Simulation summary

The (11-20) surface of Ni2AuSn4 (space group R-3m) (6.3 Å film) was studied in HSEsol, where its work function equals 4.45 eV.
Within DFT-LDA, the V(Se)⁰ defect (3-fold site) in a sheet of YHSe2 (32-atom cell, chemical potentials of the pure elements) (remark: doubtful: it includes the strain energy of another functional's geometry) is found to have a formation energy of 1.46 eV.
Within r2SCAN meta-GGA, the Sb(Si) defect (site 1 of 4) in triclinic silicon dioxide (space group P1) (site fraction 1/16) is found to have a net spin moment of the cell of 1 μB and a largest spin moment on one atom of 0.248 μB.
Within DFT (PBEsol), the Ag(Mg) defect (site 3 of 3) in monoclinic Mg3Cd3S5Se (space group Pm) (site fraction 1/6) (remark: doubtful) is found to have a net spin moment of the cell of 0.442 μB and a largest spin moment on one atom of 0.084 μB.